Relaxed structures from a DFT study of CHC(O)CCHCO adsorbed on Ir(100)

They can include metastable forms and reference structures, such as a clean host or a free molecule. Learned potentials proposed many of the starting structures, and made any amorphous part.

A slab (C5H2Ir80O2), relaxed in rev-vdW-DF2 with the first 48 atoms held:
89
Lattice="10.9144 0 0 0 10.9144 0 0 0 25" pbc="T T F"
Ir 0 0 6
Ir 2.729 0 6
Ir 5.457 0 6
Ir 8.186 0 6
Ir 0 2.729 6
Ir 2.729 2.729 6
Ir 5.457 2.729 6
Ir 8.186 2.729 6
Ir 0 5.457 6
Ir 2.729 5.457 6
Ir 5.457 5.457 6
Ir 8.186 5.457 6
Ir 0 8.186 6
Ir 2.729 8.186 6
Ir 5.457 8.186 6
Ir 8.186 8.186 6
Ir 1.364 1.364 7.929
Ir 4.093 1.364 7.929
Ir 6.822 1.364 7.929
Ir 9.55 1.364 7.929
Ir 1.364 4.093 7.929
Ir 4.093 4.093 7.929
Ir 6.822 4.093 7.929
Ir 9.55 4.093 7.929
Ir 1.364 6.822 7.929
Ir 4.093 6.822 7.929
Ir 6.822 6.822 7.929
Ir 9.55 6.822 7.929
Ir 1.364 9.55 7.929
Ir 4.093 9.55 7.929
Ir 6.822 9.55 7.929
Ir 9.55 9.55 7.929
Ir 0 0 9.859
Ir 2.729 0 9.859
Ir 5.457 0 9.859
Ir 8.186 0 9.859
Ir 0 2.729 9.859
Ir 2.729 2.729 9.859
Ir 5.457 2.729 9.859
Ir 8.186 2.729 9.859
Ir 0 5.457 9.859
Ir 2.729 5.457 9.859
Ir 5.457 5.457 9.859
Ir 8.186 5.457 9.859
Ir 0 8.186 9.859
Ir 2.729 8.186 9.859
Ir 5.457 8.186 9.859
Ir 8.186 8.186 9.859
Ir 1.366 1.369 11.827
Ir 4.095 1.366 11.815
Ir 6.828 1.364 11.82
Ir 9.563 1.376 11.836
Ir 1.362 4.098 11.835
Ir 4.074 4.1 11.841
Ir 6.816 4.092 11.813
Ir 9.542 4.09 11.81
Ir 1.362 6.821 11.822
Ir 4.085 6.806 11.817
Ir 6.821 6.825 11.807
Ir 9.54 6.825 11.801
Ir 1.364 9.545 11.813
Ir 4.098 9.55 11.807
Ir 6.827 9.559 11.816
Ir 9.55 9.557 11.815
Ir 5.458 2.723 13.637
Ir 8.169 2.733 13.639
Ir 5.486 5.461 13.635
Ir 8.183 5.465 13.631
Ir 2.746 8.196 13.617
Ir 5.463 8.189 13.632
Ir 8.184 8.19 13.634
Ir 10.906 8.179 13.623
Ir 5.455 10.91 13.636
Ir 8.194 10.911 13.642
Ir 2.786 2.703 13.707
Ir 2.838 5.477 13.745
Ir 10.87 5.496 13.704
Ir 0.007 10.888 13.706
Ir 2.736 10.89 13.694
Ir 10.831 2.715 13.756
C 1.443 2.585 15.233
C 1.391 0.038 15.274
C 1.107 5.069 15.254
C 0.669 3.707 15.655
O 2.095 5.681 15.773
H 1.38 10.08 15.942
C 1.368 1.312 16.048
H -0.001 3.626 16.518
O 1.278 1.346 17.263

A slab (C5H2Ir80O2), relaxed in rev-vdW-DF2 with the first 48 atoms held:
89
Lattice="10.9144 0 0 0 10.9144 0 0 0 25" pbc="T T F"
Ir 0 0 6
Ir 2.729 0 6
Ir 5.457 0 6
Ir 8.186 0 6
Ir 0 2.729 6
Ir 2.729 2.729 6
Ir 5.457 2.729 6
Ir 8.186 2.729 6
Ir 0 5.457 6
Ir 2.729 5.457 6
Ir 5.457 5.457 6
Ir 8.186 5.457 6
Ir 0 8.186 6
Ir 2.729 8.186 6
Ir 5.457 8.186 6
Ir 8.186 8.186 6
Ir 1.364 1.364 7.929
Ir 4.093 1.364 7.929
Ir 6.822 1.364 7.929
Ir 9.55 1.364 7.929
Ir 1.364 4.093 7.929
Ir 4.093 4.093 7.929
Ir 6.822 4.093 7.929
Ir 9.55 4.093 7.929
Ir 1.364 6.822 7.929
Ir 4.093 6.822 7.929
Ir 6.822 6.822 7.929
Ir 9.55 6.822 7.929
Ir 1.364 9.55 7.929
Ir 4.093 9.55 7.929
Ir 6.822 9.55 7.929
Ir 9.55 9.55 7.929
Ir 0 0 9.859
Ir 2.729 0 9.859
Ir 5.457 0 9.859
Ir 8.186 0 9.859
Ir 0 2.729 9.859
Ir 2.729 2.729 9.859
Ir 5.457 2.729 9.859
Ir 8.186 2.729 9.859
Ir 0 5.457 9.859
Ir 2.729 5.457 9.859
Ir 5.457 5.457 9.859
Ir 8.186 5.457 9.859
Ir 0 8.186 9.859
Ir 2.729 8.186 9.859
Ir 5.457 8.186 9.859
Ir 8.186 8.186 9.859
Ir 1.37 1.365 11.82
Ir 4.096 1.356 11.814
Ir 6.827 1.362 11.822
Ir 9.566 1.379 11.844
Ir 1.356 4.094 11.82
Ir 4.086 4.096 11.825
Ir 6.809 4.091 11.816
Ir 9.532 4.095 11.801
Ir 1.368 6.821 11.818
Ir 4.103 6.826 11.808
Ir 6.82 6.82 11.816
Ir 9.55 6.815 11.82
Ir 1.366 9.547 11.818
Ir 4.094 9.548 11.819
Ir 6.824 9.557 11.822
Ir 9.55 9.557 11.819
Ir 5.455 2.725 13.633
Ir 8.171 2.736 13.637
Ir 5.449 5.463 13.64
Ir 8.172 5.462 13.636
Ir 2.738 8.179 13.636
Ir 5.455 8.183 13.636
Ir 8.186 8.187 13.638
Ir 10.91 8.189 13.63
Ir 5.452 10.91 13.64
Ir 8.193 10.912 13.645
Ir 2.792 2.721 13.687
Ir 10.842 2.737 13.727
Ir 2.704 5.435 13.695
Ir 10.884 5.489 13.667
Ir 0.014 10.901 13.707
Ir 2.729 10.903 13.705
C 1.417 2.674 15.182
C 1.384 0.127 15.284
C 1.526 5.192 15.412
C 0.775 3.9 15.593
C 1.316 1.425 16.029
H 1.377 10.188 15.977
O 1.639 6.024 16.298
H 0.095 3.885 16.453
O 1.174 1.481 17.237

A slab (C5H2Ir80O2), relaxed in rev-vdW-DF2 with the first 48 atoms held:
89
Lattice="10.9144 0 0 0 10.9144 0 0 0 25" pbc="T T F"
Ir 0 0 6
Ir 2.729 0 6
Ir 5.457 0 6
Ir 8.186 0 6
Ir 0 2.729 6
Ir 2.729 2.729 6
Ir 5.457 2.729 6
Ir 8.186 2.729 6
Ir 0 5.457 6
Ir 2.729 5.457 6
Ir 5.457 5.457 6
Ir 8.186 5.457 6
Ir 0 8.186 6
Ir 2.729 8.186 6
Ir 5.457 8.186 6
Ir 8.186 8.186 6
Ir 1.364 1.364 7.929
Ir 4.093 1.364 7.929
Ir 6.822 1.364 7.929
Ir 9.55 1.364 7.929
Ir 1.364 4.093 7.929
Ir 4.093 4.093 7.929
Ir 6.822 4.093 7.929
Ir 9.55 4.093 7.929
Ir 1.364 6.822 7.929
Ir 4.093 6.822 7.929
Ir 6.822 6.822 7.929
Ir 9.55 6.822 7.929
Ir 1.364 9.55 7.929
Ir 4.093 9.55 7.929
Ir 6.822 9.55 7.929
Ir 9.55 9.55 7.929
Ir 0 0 9.859
Ir 2.729 0 9.859
Ir 5.457 0 9.859
Ir 8.186 0 9.859
Ir 0 2.729 9.859
Ir 2.729 2.729 9.859
Ir 5.457 2.729 9.859
Ir 8.186 2.729 9.859
Ir 0 5.457 9.859
Ir 2.729 5.457 9.859
Ir 5.457 5.457 9.859
Ir 8.186 5.457 9.859
Ir 0 8.186 9.859
Ir 2.729 8.186 9.859
Ir 5.457 8.186 9.859
Ir 8.186 8.186 9.859
Ir 1.372 1.375 11.838
Ir 4.093 1.361 11.818
Ir 6.827 1.352 11.808
Ir 9.554 1.368 11.821
Ir 1.371 4.095 11.834
Ir 4.093 4.096 11.83
Ir 6.822 4.095 11.811
Ir 9.547 4.093 11.818
Ir 1.365 6.815 11.828
Ir 4.085 6.817 11.818
Ir 6.82 6.83 11.802
Ir 9.555 6.825 11.813
Ir 4.09 9.546 11.817
Ir 1.364 9.551 11.823
Ir 6.823 9.551 11.812
Ir 9.559 9.553 11.82
Ir 8.186 -0.001 13.635
Ir 10.91 0.007 13.645
Ir 8.175 2.724 13.629
Ir 5.472 5.486 13.632
Ir 8.17 5.47 13.624
Ir 2.729 8.178 13.64
Ir 5.463 8.189 13.634
Ir 8.185 8.187 13.634
Ir 10.911 8.183 13.64
Ir 2.733 10.893 13.639
Ir 5.465 10.904 13.638
Ir 5.471 2.743 13.674
Ir 10.89 2.741 13.712
Ir 2.753 5.496 13.725
Ir 10.888 5.467 13.696
Ir 2.721 2.632 13.76
C 2.619 4.152 15.248
C 0.053 4.127 15.276
C 5.071 3.333 15.584
C 3.587 3.218 15.73
H 10.099 4.114 15.949
C 1.326 4.211 16.046
O 5.868 3.489 16.475
H 3.299 2.581 16.577
O 1.353 4.312 17.259

A slab (C5H2Ir80O2), relaxed in rev-vdW-DF2 with the first 48 atoms held:
89
Lattice="10.9144 0 0 0 10.9144 0 0 0 25" pbc="T T F"
Ir 0 0 6
Ir 2.729 0 6
Ir 5.457 0 6
Ir 8.186 0 6
Ir 0 2.729 6
Ir 2.729 2.729 6
Ir 5.457 2.729 6
Ir 8.186 2.729 6
Ir 0 5.457 6
Ir 2.729 5.457 6
Ir 5.457 5.457 6
Ir 8.186 5.457 6
Ir 0 8.186 6
Ir 2.729 8.186 6
Ir 5.457 8.186 6
Ir 8.186 8.186 6
Ir 1.364 1.364 7.929
Ir 4.093 1.364 7.929
Ir 6.822 1.364 7.929
Ir 9.55 1.364 7.929
Ir 1.364 4.093 7.929
Ir 4.093 4.093 7.929
Ir 6.822 4.093 7.929
Ir 9.55 4.093 7.929
Ir 1.364 6.822 7.929
Ir 4.093 6.822 7.929
Ir 6.822 6.822 7.929
Ir 9.55 6.822 7.929
Ir 1.364 9.55 7.929
Ir 4.093 9.55 7.929
Ir 6.822 9.55 7.929
Ir 9.55 9.55 7.929
Ir 0 0 9.859
Ir 2.729 0 9.859
Ir 5.457 0 9.859
Ir 8.186 0 9.859
Ir 0 2.729 9.859
Ir 2.729 2.729 9.859
Ir 5.457 2.729 9.859
Ir 8.186 2.729 9.859
Ir 0 5.457 9.859
Ir 2.729 5.457 9.859
Ir 5.457 5.457 9.859
Ir 8.186 5.457 9.859
Ir 0 8.186 9.859
Ir 2.729 8.186 9.859
Ir 5.457 8.186 9.859
Ir 8.186 8.186 9.859
Ir 1.367 1.374 11.812
Ir 4.097 1.372 11.809
Ir 6.821 1.355 11.815
Ir 9.55 1.354 11.815
Ir 1.367 4.097 11.827
Ir 4.09 4.105 11.813
Ir 6.805 4.093 11.806
Ir 9.537 4.088 11.795
Ir 1.363 6.818 11.833
Ir 4.088 6.829 11.819
Ir 6.817 6.824 11.812
Ir 9.565 6.798 11.841
Ir 6.833 9.55 11.821
Ir 9.569 9.522 11.845
Ir 1.369 9.551 11.823
Ir 4.103 9.563 11.806
Ir 5.456 0.008 13.635
Ir 8.194 0.001 13.642
Ir 5.454 2.731 13.633
Ir 8.172 2.722 13.632
Ir 10.895 2.705 13.615
Ir 2.744 2.75 13.63
Ir 8.134 5.442 13.633
Ir 5.437 5.458 13.638
Ir 5.464 8.194 13.631
Ir 8.173 8.178 13.645
Ir 0.017 0.015 13.704
Ir 2.741 0.038 13.693
Ir 10.774 5.403 13.719
Ir 2.746 5.492 13.729
Ir 2.807 8.223 13.676
Ir 10.862 8.183 13.766
C 1.341 5.813 15.213
C 1.515 8.344 15.219
C 1.401 10.885 15.274
O 0.69 4.805 15.702
C 0.887 7.153 15.662
H 1.375 0.842 15.942
C 1.399 9.605 16.039
H 0.22 7.163 16.533
O 1.306 9.56 17.255

A slab (C5H2Ir80O2), relaxed in rev-vdW-DF2 with the first 48 atoms held:
89
Lattice="10.9144 0 0 0 10.9144 0 0 0 25" pbc="T T F"
Ir 0 0 6
Ir 2.729 0 6
Ir 5.457 0 6
Ir 8.186 0 6
Ir 0 2.729 6
Ir 2.729 2.729 6
Ir 5.457 2.729 6
Ir 8.186 2.729 6
Ir 0 5.457 6
Ir 2.729 5.457 6
Ir 5.457 5.457 6
Ir 8.186 5.457 6
Ir 0 8.186 6
Ir 2.729 8.186 6
Ir 5.457 8.186 6
Ir 8.186 8.186 6
Ir 1.364 1.364 7.929
Ir 4.093 1.364 7.929
Ir 6.822 1.364 7.929
Ir 9.55 1.364 7.929
Ir 1.364 4.093 7.929
Ir 4.093 4.093 7.929
Ir 6.822 4.093 7.929
Ir 9.55 4.093 7.929
Ir 1.364 6.822 7.929
Ir 4.093 6.822 7.929
Ir 6.822 6.822 7.929
Ir 9.55 6.822 7.929
Ir 1.364 9.55 7.929
Ir 4.093 9.55 7.929
Ir 6.822 9.55 7.929
Ir 9.55 9.55 7.929
Ir 0 0 9.859
Ir 2.729 0 9.859
Ir 5.457 0 9.859
Ir 8.186 0 9.859
Ir 0 2.729 9.859
Ir 2.729 2.729 9.859
Ir 5.457 2.729 9.859
Ir 8.186 2.729 9.859
Ir 0 5.457 9.859
Ir 2.729 5.457 9.859
Ir 5.457 5.457 9.859
Ir 8.186 5.457 9.859
Ir 0 8.186 9.859
Ir 2.729 8.186 9.859
Ir 5.457 8.186 9.859
Ir 8.186 8.186 9.859
Ir 1.364 1.369 11.801
Ir 4.093 1.358 11.819
Ir 6.815 1.358 11.823
Ir 9.539 1.378 11.819
Ir 4.084 4.093 11.818
Ir 6.813 4.111 11.807
Ir 9.552 4.096 11.835
Ir 1.361 6.801 11.8
Ir 4.097 6.82 11.816
Ir 6.831 6.848 11.839
Ir 9.541 6.835 11.826
Ir 1.383 9.528 11.781
Ir 4.097 9.547 11.814
Ir 9.557 9.549 11.811
Ir 6.828 9.553 11.824
Ir 1.334 4.063 11.855
Ir 2.735 2.716 13.643
Ir 5.439 2.731 13.638
Ir 8.133 2.79 13.622
Ir 2.726 5.457 13.636
Ir 5.453 5.463 13.639
Ir 8.184 5.487 13.643
Ir 0.033 8.179 13.623
Ir 2.714 8.175 13.622
Ir 0.041 10.87 13.634
Ir 2.703 10.907 13.622
Ir 10.912 2.728 13.746
Ir 0.002 5.475 13.651
Ir 5.438 8.18 13.698
Ir 5.429 10.897 13.713
Ir 8.112 0.145 13.764
Ir 8.247 8.205 13.755
C 9.927 0.513 15.238
C 5.535 9.507 15.283
C 8.106 9.578 15.294
O 10.229 1.727 15.598
C 8.81 10.716 15.84
C 6.806 9.33 16.049
H 4.67 9.507 15.961
H 8.34 0.306 16.694
O 6.824 9.033 17.231
